Sn$_2$Sb (103) (I4$_1$/amd) was studied in r2SCAN+rVV10 (remark: perhaps lowered by a distortion), where its E$_{surf}$ equals 0.53 J m-2.

ordered Ge$_{0.75}$Si$_{0.25}$ (Pmc2$_1$) was studied in hybrid DFT (HSE06), where its net spin moment equals 0.00 μB/atom.

TiBeCu$_2$Se$_4$ (P$\bar{4}$2m) was studied in DFT (r2SCAN), where its shear modulus G equals 27 GPa and its tensile modulus equals 65 GPa.

Within DFT (r2SCAN), YGdH$_2$O$_2$ (P4/nmm) is found to have a shear modulus G of 68 GPa and a tensile modulus of 172 GPa.

Be$_3$CdTe$_4$ (Pmn2$_1$) was studied in hybrid DFT (HSE06), where its calculated band gap equals 2.55 eV.

Mn$_3$Sb (P6$_3$/mmc) was studied in DFT (r2SCAN), where its net spin moment equals 0.00 μB/atom.

GaVB$_2$O$_6$ (R$\bar{3}$) was studied in DFT (r2SCAN), where its net spin moment equals 0.20 μB/atom.

La4O4(O2)3 (C2/m) was studied in r2SCAN+rVV10, where its bulk modulus B$_0$ equals 113 GPa.

Within r2SCAN+rVV10, Bi$_3$NaS$_4$ (C2/m) is found to have a volumetric mass density of 6.65 g/cc, an energy relative to competing phases of 157 meV/atom, an atomization energy per atom of 3.11 eV atom⁻¹ and a DOS at E$_F$ of 0.37 per eV per atom.

Within DFT (r2SCAN), Al$_5$Mn$_3$N$_8$ (P3m1) is found to have a volumetric mass density of 3.94 g/cc, an energy relative to competing phases of 153 meV/atom, an atomization energy per atom of 5.21 eV atom⁻¹ and a DOS at E$_F$ of 0.26 per eV per atom.

Within DFT (r2SCAN), Al$_6$Yb$_2$SrBa$_6$O$_{18}$ (R$\bar{3}$m) is found to have a volumetric mass density of 5.39 g/cc and an atomization energy per atom of 5.93 eV atom⁻¹.

HfCuTlTe$_3$ (Cmcm) was studied in r2SCAN+rVV10, where its volume per atom equals 27.7 Å³/atom.

LaK$_2$C$_6$S$_2$ (P$\bar{3}$m1) was studied in DFT (r2SCAN), where its volumetric mass density equals 2.95 g/cc, its energy relative to competing phases equals -8 meV/atom, its atomization energy per atom equals 6.04 eV atom⁻¹ and its DOS at E$_F$ equals 0.22 per eV per atom.

Within r2SCAN+rVV10, Cd$_8$SbAsP$_2$I$_4$ (C2) is found to have a ΔE$_f$ of -0.30 eV atom⁻¹.

Li$_3$BC$_2$ (C2/m) was studied in DFT (r2SCAN), where its polarised reflectance contrast ΔR at 633 nm equals 77 points.

Within hybrid DFT (HSE06), WLu$_2$O$_6$ (P2/c) is found to have a calculated band gap of 4.74 eV.

Within DFT (r2SCAN), SnAu$_2$RaS$_4$ (I222) is found to have a shear modulus G of 11 GPa and a tensile modulus of 29 GPa.

Within r2SCAN+rVV10, Pb$_2$Na$_2$Te$_3$ (R$\bar{3}$m) is found to have a net spin moment of 0.00 μB/atom.

V$_2$HgO$_6$ (Pbcn) was studied in a fit to the RPA's screening (on r2SCAN's bands), where its range-separation parameter μ equals 1.41 Å⁻¹.

Sn$_2$ZrO$_6$ (P4$_2$/mnm) (temperature: 300) was studied in DFT (r2SCAN), where its κ$_L$ along c at 300 K (r2SCAN-BTE) equals 29.62 W/(m K).

Within DFT (r2SCAN), AlGaZnSiN$_4$ (102) (I$\bar{4}$) is found to have an E$_{surf}$ of 2.28 J m-2.

Ta$_2$Ti$_2$MgO$_{10}$ (P4$_2$/mnm) was studied in hybrid DFT (HSE06), where its volume per atom equals 10.9 Å³/atom.

Within DFT (r2SCAN), LaCs$_2$S$_2$ (R$\bar{3}$m) (spin-orbit: if heavy) is found to have a ρ(300 K) for 8 nm × 8 nm wire (r2SCAN, SOC-corrected where applicable) of 59.1 μΩ·cm.

Within DFT (r2SCAN), Cu$_3$Ni$_5$Mn$_2$Gd$_2$ (Cmc2$_1$) is found to have a volume per atom of 14.5 Å³/atom.